DFT results

Task: estimate the HSE06-D3(BJ)//r²SCAN+rVV10 result for the reaction O-H* + PCl3 → O-PCl2* + HCl on a-HfO₂ with a surface OH coverage of 6.7 per nm² (1.19 nm² cell) (remark: r2SCAN+rVV10 missed its lab check on barriers; one patch of a glass that a learned potential made; other bonds change too).
Answer: activation barrier (from the adsorbed state) 0.68 eV and transition-state energy (relative to the separated reactants) -0.29 eV

Q: What does GGA-PBEsol give for interstitial F in a stack of monoclinic HfO2(001) between Ti3AlC(001) electrodes (4.1 Å inside the electrode from interface 1, 7.5×10¹³ per cm²) (remark: one site in one model; not checked against measurements)?
A: The formation energy at the electrode's Fermi level (against F2 molecules) is -2.33 eV.